First-principles data

HSE03 run on PtAu5 (Cmmm), (010) face, 11.9 Å thick layer (remark: doubtful: the k-mesh, or the interpolation on it, may be too coarse) finished: average DOS within approximately ±0.2 eV of the Fermi level = 0.286 states/eV per atom
rev-vdW-DF2 run on LaIrIn2 (Cmcm), (010) surface, 15.3 Å film finished: average DOS within approximately ±0.2 eV of the Fermi level = 0.566 states/eV per atom
DFT-r2SCAN run on BaPdAs, (11-20) film, about 9 Å thick, with Co for the outermost Pd finished: average DOS within approximately ±0.2 eV of the Fermi level = 0.427 states/eV per atom, degree of spin polarisation around E_F = -7.14 %, largest on-site spin moment = 1.909 Bohr magnetons
DFT-PBEsol run on WRh3 (P63/mmc), (10-10) face, 4.7 Å thick layer finished: average DOS within approximately ±0.2 eV of the Fermi level = 1.495 states/eV per atom
r2SCAN+SOC run on AlNbCN (P3m1), (11-20) face, 9.7 Å thick layer finished: average DOS within approximately ±0.2 eV of the Fermi level = 0.296 states/eV per atom
DFT-HSE06 run on BaPdZn2 (R3m), (11-20) face, 8.8 Å thick layer finished: average DOS within approximately ±0.2 eV of the Fermi level = 0.501 states/eV per atom
DFT (LDA) run on Hf4InC2As (P-6m2), (11-20) face, 5.0 Å thick layer finished: average DOS within approximately ±0.2 eV of the Fermi level = 0.607 states/eV per atom
r2SCAN+rVV10 run on Hf3Au5 (P4/mmm), (110) surface, 7.4 Å film finished: average DOS within approximately ±0.2 eV of the Fermi level = 0.574 states/eV per atom
DFT-PBEsol run on PdIn4 (P4/nbm), (001) face, 5.8 Å thick layer finished: average DOS within approximately ±0.2 eV of the Fermi level = 0.559 states/eV per atom
MS-PBEl run on MgTaPt2, film with its surfaces parallel to the (110) planes, around 12 angstroms thick, outermost magnesium swapped out for indium (remark: doubtful) finished: average DOS within approximately ±0.2 eV of the Fermi level = 0.468 states/eV per atom
DFT-r2SCAN run on Ca2LaRh (Cmcm), (110) face, 3.7 Å thick layer finished: average DOS within approximately ±0.2 eV of the Fermi level = 0.811 states/eV per atom
vdW-DF3-opt2 run on PdWP2 (P63/mmc) (remark: doubtful) finished: average DOS within approximately ±0.2 eV of the Fermi level = 0.274 states/eV per atom
DFT-PBEsol run on V5Mo2 (C2/m), (100) face, 4.5 Å thick layer finished: average DOS within approximately ±0.2 eV of the Fermi level = 1.340 states/eV per atom
WC run on gamma-ZrH (P42/mmc), (101) surface, 5.4 Å film finished: average DOS within approximately ±0.2 eV of the Fermi level = 1.060 states/eV per atom
DFT-HSE06 run on Hf4NiGe (I422), (100) surface, 6.5 Å film finished: average DOS within approximately ±0.2 eV of the Fermi level = 0.664 states/eV per atom
OFR2 run on V2MoB4 (Immm) finished: average DOS within approximately ±0.2 eV of the Fermi level = 0.398 states/eV per atom
DFT-HSE06 run on SrPt2Ge (P63/mmc), (11-20) face, 10.8 Å thick layer (remark: doubtful) finished: average DOS within approximately ±0.2 eV of the Fermi level = 0.341 states/eV per atom
DFT-PBEsol run on TbPtSb (F-43m), (110) surface, 4.6 Å film finished: average DOS within approximately ±0.2 eV of the Fermi level = 2.843 states/eV per atom, degree of spin polarisation around E_F = -91.62 %, largest on-site spin moment = 5.756 Bohr magnetons
DFT-PBEsol run on V3Ru4Ni (I4/mmm), (100) face, 8.4 Å thick layer finished: average DOS within approximately ±0.2 eV of the Fermi level = 1.115 states/eV per atom
DFT-HSE06 run on TiCo4Ge6, (100) film, about 9 Å thick (on the ordered crystal's own axes), with Ir for the outermost Co finished: average DOS within approximately ±0.2 eV of the Fermi level = 0.397 states/eV per atom
DFT-HSE06 run on Sc3Ag2Ga4 (C2/m), (001) face, 14.5 Å thick layer finished: average DOS within approximately ±0.2 eV of the Fermi level = 0.332 states/eV per atom
DFT-PBEsol run on TiVGe (P4/nmm), (001) surface, 14.0 Å film finished: average DOS within approximately ±0.2 eV of the Fermi level = 0.984 states/eV per atom, degree of spin polarisation around E_F = 27.60 %, largest on-site spin moment = 0.510 Bohr magnetons
r2SCAN+D3(BJ)-ATM run on La4AgIn (P4/mmm) finished: average DOS within approximately ±0.2 eV of the Fermi level = 1.084 states/eV per atom
DFT-r2SCAN run on MgHfBi (P4/nmm) finished: average DOS within approximately ±0.2 eV of the Fermi level = 0.308 states/eV per atom